Simulation summary

According to DFT (r2SCAN), LaMgAuAl2 in Imm2 has a field gradient Vzz (La) of 9.09 ×10²¹ V/m², a field gradient's asymmetry (La) of 0.14, a quadrupole coupling size (La) of 45.3 MHz, a highest NQR line (La) of 9.68 MHz, a field gradient Vzz (Mg) of 0.95 ×10²¹ V/m² and a field gradient's asymmetry (Mg) of 0.80.
According to DFT (r2SCAN), L10 MnIr in P4/mmm has an interband ε2 (3 eV) of 29 and an interband ε2 (5 eV) of 7.4.
At the DFT (r2SCAN) level, Hf2Au6In in C2/m shows a mean Bader basin volume (Hf) of 13.1 Å³, a mean Bader basin volume (Au) of 20.9 Å³ and a mean Bader basin volume (In) of 15.7 Å³.
At the DFT (r2SCAN) level, B5 La2 in C2/c shows a mean Bader basin volume (La) of 24.0 Å³ and a mean Bader basin volume (B) of 10.5 Å³.
According to r2SCAN+rVV10, C12H10Dy2O16 in P-1 has a mean Bader basin volume (Dy) of 12.9 Å³, a mean Bader basin volume (H) of 2.6 Å³, a mean Bader basin volume (C) of 7.5 Å³ and a mean Bader basin volume (O) of 15.2 Å³.
According to DFT (r2SCAN), Ru2 Sn1 Zr1 in P4/mmm has a bulk modulus of 204 GPa.
According to DFT (r2SCAN), Bi1 Ge3 Sc8 Te4 in R-3m has a mean Bader basin volume (Sc) of 12.1 Å³, a mean Bader basin volume (Ge) of 33.0 Å³, a mean Bader basin volume (Bi) of 37.7 Å³ and a mean Bader basin volume (Te) of 38.1 Å³.
At the DFT (r2SCAN) level, Cu2 F7 Rb1 in C2/c shows a mean Bader charge (Rb) of 0.94 e, a mean Bader charge (Cu) of 1.61 e and a mean Bader charge (F) of -0.59 e.
At the DFT (r2SCAN) level, Cu1 In3 Y8 in P6_3mc shows an electrons per atom (filled shells, In 5p) of 2.6 and a band centre from the Fermi level (filled shells, In 5p) of -1.83 eV.
According to r2SCAN+rVV10, C20H16Br2CuN8S2 in P-1 has an energy of formation of 0.04 eV per atom.
According to DFT (r2SCAN), Ag2 Mg2 Rh1 in Cmmm has a reflectance (450 nm) of 56 %, a reflectance (550 nm) of 61 %, a reflectance (633 nm) of 71 % and a reflectance (650 nm) of 71 %.
According to r2SCAN+rVV10, C9H13ClO4 in P2_1 has a distance to the next valence band of 0.00 eV.
According to DFT (r2SCAN), Al1 Co2 Ti3 in P4/mmm has a site moments (Co) of 1.50 μB.
According to r2SCAN shifted to the HSE06 gap, Li2 Mg2 O12 S3 in Pbcn has an onset of direct absorption at 1 per μm of 9.09 eV, a theoretical onset above band gap of 1.33 eV, an onset of direct absorption at 10 per μm of 10.01 eV, a direct absorption at 589 nm of 0.00 per μm and an efficiency of an ideal solar cell 0.5 μm thick by direct absorption of 0.0 %.
At the r2SCAN with spin–orbit coupling level, Br2 Cu1 Ga1 I2 in P1 shows a valence split off energy of 0.20 eV, a valence spin splitting of 10 meV, a valence spin splitting coefficient α of 0.13 eV Å, a conduction spin splitting of 13 meV and a conduction spin splitting coefficient α of 0.29 eV Å.
At the r2SCAN+rVV10 level, NaClO2·3H2O in P-1 shows a bulk over shear modulus of 2.14, a longitudinal sound speed of 4.00 km/s, a transverse sound speed of 2.15 km/s, a mean sound speed of 2.40 km/s, a Debye temperature of 332 K and a minimum lattice thermal conductivity of 1.0 W/(m K).